Calculated properties

AlGeSe in R-3m, rhombohedral was studied in G0W0 from r2SCAN (with r2SCAN's spin-orbit coupling added), where its calculated least direct gap by G0W0 with spin-orbit coupling equals 1.58 eV and its calculated excess of the least direct gap over the band gap by G0W0 with spin-orbit coupling equals 0.00 eV.
scandium digermanate in P2_1/c, monoclinic was studied in G0W0 from r2SCAN (with r2SCAN's spin-orbit coupling added), where its calculated least direct gap by G0W0 with spin-orbit coupling equals 6.97 eV and its calculated excess of the least direct gap over the band gap by G0W0 with spin-orbit coupling equals 0.00 eV.
Within G0W0 from r2SCAN (with r2SCAN's spin-orbit coupling added), bismuth tellurium chloride in P6_3mc, hexagonal is found to have a calculated least direct gap by G0W0 with spin-orbit coupling of 1.22 eV and a calculated excess of the least direct gap over the band gap by G0W0 with spin-orbit coupling of 0.04 eV.
Within G0W0 from r2SCAN (with r2SCAN's spin-orbit coupling added), AgGaMg2Se4 in I-42m, tetragonal is found to have a calculated least direct gap by G0W0 with spin-orbit coupling of 2.89 eV and a calculated excess of the least direct gap over the band gap by G0W0 with spin-orbit coupling of 0.00 eV.
calcite-type ScBO3 in R-3c was studied in G0W0 from r2SCAN, where its calculated least direct gap by G0W0 with spin-orbit coupling equals 7.60 eV and its calculated excess of the least direct gap over the band gap by G0W0 with spin-orbit coupling equals 0.00 eV.
Mg2Sn3O8 in P4332 was studied in G0W0 from r2SCAN (with r2SCAN's spin-orbit coupling added), where its calculated least direct gap by G0W0 with spin-orbit coupling equals 5.01 eV and its calculated excess of the least direct gap over the band gap by G0W0 with spin-orbit coupling equals 0.00 eV.
Within G0W0 from r2SCAN (with r2SCAN's spin-orbit coupling added), zinc-blende aluminium arsenide is found to have a calculated least direct gap by G0W0 with spin-orbit coupling of 3.16 eV and a calculated excess of the least direct gap over the band gap by G0W0 with spin-orbit coupling of 0.81 eV.
barium digermanate in C2/c, monoclinic was studied in G0W0 from r2SCAN (with r2SCAN's spin-orbit coupling added), where its calculated least direct gap by G0W0 with spin-orbit coupling equals 6.08 eV and its calculated excess of the least direct gap over the band gap by G0W0 with spin-orbit coupling equals 0.00 eV.
Within G0W0 from r2SCAN (with r2SCAN's spin-orbit coupling added), Bi2CaSe4 in Pnma, orthorhombic is found to have a calculated least direct gap by G0W0 with spin-orbit coupling of 1.20 eV and a calculated excess of the least direct gap over the band gap by G0W0 with spin-orbit coupling of 0.00 eV.
Within G0W0 from r2SCAN (with r2SCAN's spin-orbit coupling added), Mg3N4W in Pmn2_1, orthorhombic is found to have a calculated least direct gap by G0W0 with spin-orbit coupling of 5.39 eV and a calculated excess of the least direct gap over the band gap by G0W0 with spin-orbit coupling of 0.21 eV.
Within G0W0 from r2SCAN (with r2SCAN's spin-orbit coupling added), yttrium dititanate in P2_1/c, monoclinic is found to have a calculated least direct gap by G0W0 with spin-orbit coupling of 6.41 eV and a calculated excess of the least direct gap over the band gap by G0W0 with spin-orbit coupling of 0.00 eV.
In4P4SZn in R3m, rhombohedral was studied in G0W0 from r2SCAN (with r2SCAN's spin-orbit coupling added), where its calculated least direct gap by G0W0 with spin-orbit coupling equals 1.37 eV and its calculated excess of the least direct gap over the band gap by G0W0 with spin-orbit coupling equals 0.00 eV.
Within G0W0 from r2SCAN (with r2SCAN's spin-orbit coupling added), Li2O4SnSr in I-42m, tetragonal is found to have a calculated least direct gap by G0W0 with spin-orbit coupling of 5.39 eV and a calculated excess of the least direct gap over the band gap by G0W0 with spin-orbit coupling of 0.00 eV.
RbCO2N4 in P-1 was studied in G0W0 from r2SCAN (with r2SCAN's spin-orbit coupling added), where its calculated least direct gap by G0W0 with spin-orbit coupling equals 4.75 eV and its calculated excess of the least direct gap over the band gap by G0W0 with spin-orbit coupling equals 0.00 eV.
Within G0W0 from r2SCAN (with r2SCAN's spin-orbit coupling added), Au2O3Si in P2_12_12_1, orthorhombic is found to have a calculated least direct gap by G0W0 with spin-orbit coupling of 3.39 eV and a calculated excess of the least direct gap over the band gap by G0W0 with spin-orbit coupling of 0.32 eV.
Ga2Si2O7 in P21/c was studied in G0W0 from r2SCAN (with r2SCAN's spin-orbit coupling added), where its calculated least direct gap by G0W0 with spin-orbit coupling equals 7.17 eV and its calculated excess of the least direct gap over the band gap by G0W0 with spin-orbit coupling equals 0.11 eV.
chalcopyrite As2MgSn was studied in G0W0 from r2SCAN (with r2SCAN's spin-orbit coupling added), where its calculated least direct gap by G0W0 with spin-orbit coupling equals 1.37 eV and its calculated excess of the least direct gap over the band gap by G0W0 with spin-orbit coupling equals 0.00 eV.
Ga4Sb2SnTe in I-4, tetragonal was studied in G0W0 from r2SCAN (with r2SCAN's spin-orbit coupling added), where its calculated least direct gap by G0W0 with spin-orbit coupling equals 0.33 eV and its calculated excess of the least direct gap over the band gap by G0W0 with spin-orbit coupling equals 0.00 eV.
Within G0W0 from r2SCAN (with r2SCAN's spin-orbit coupling added), MgSe4Y2 in Fd-3m, cubic is found to have a calculated least direct gap by G0W0 with spin-orbit coupling of 2.88 eV and a calculated excess of the least direct gap over the band gap by G0W0 with spin-orbit coupling of 0.00 eV.
B5Lu3O12 in Pmna, orthorhombic was studied in G0W0 from r2SCAN (with r2SCAN's spin-orbit coupling added), where its calculated least direct gap by G0W0 with spin-orbit coupling equals 8.22 eV and its calculated excess of the least direct gap over the band gap by G0W0 with spin-orbit coupling equals 0.05 eV.
Ca4Bi2O in I4/mmm was studied in G0W0 from r2SCAN (with r2SCAN's spin-orbit coupling added), where its calculated least direct gap by G0W0 with spin-orbit coupling equals 1.77 eV and its calculated excess of the least direct gap over the band gap by G0W0 with spin-orbit coupling equals 0.29 eV.
Within G0W0 from r2SCAN (with r2SCAN's spin-orbit coupling added), InSe3 in P1, triclinic is found to have a calculated least direct gap by G0W0 with spin-orbit coupling of 1.68 eV and a calculated excess of the least direct gap over the band gap by G0W0 with spin-orbit coupling of 0.08 eV.
AsGaMg2N4 in Pmn2_1, orthorhombic was studied in G0W0 from r2SCAN (with r2SCAN's spin-orbit coupling added), where its calculated least direct gap by G0W0 with spin-orbit coupling equals 4.01 eV and its calculated excess of the least direct gap over the band gap by G0W0 with spin-orbit coupling equals 0.02 eV.
Within G0W0 from r2SCAN (with r2SCAN's spin-orbit coupling added), GaNaSeTe in I2_12_12_1, orthorhombic is found to have a calculated least direct gap by G0W0 with spin-orbit coupling of 3.02 eV and a calculated excess of the least direct gap over the band gap by G0W0 with spin-orbit coupling of 0.00 eV.